Simulation summary

Ba2 Ca1 Li4 P4 Sr1 in C2/m, ε_[100] = -0.75%, uniaxial | HSE06 hybrid DFT | longest Li–X distance (X = first-shell neighbor): 2.608 Å | strain averaged over the two transverse directions: 0.164 %
Ag3 Cu1 Li1 Zn4 in Imm2, +1% biaxial strain parallel to (010) | r2SCAN meta-GGA | longest Li–X distance (X = first-shell neighbor): 2.833 Å | strain along the (010) plane normal: -0.768 %